When AlLaMgO4 (Aem2) is calculated with MACE-MPA-0 (machine-learned potential) (remark: without LO-TO splitting), the highest zone-center phonon is 754 cm⁻¹. When BrGaN (C2/m) is calculated with rVV10 (remark: without LO-TO splitting), the highest zone-center phonon is 2313 cm⁻¹. We ran SevenNet-l3i5 (machine-learned potential) on Au2NiSn (P4/mmm) (remark: without LO-TO splitting) and found that its highest zone-center phonon is 148 cm⁻¹. When La2MgN3 (Immm) is calculated with DFT (PBEsol) (remark: without LO-TO splitting), the highest zone-center phonon is 676 cm⁻¹.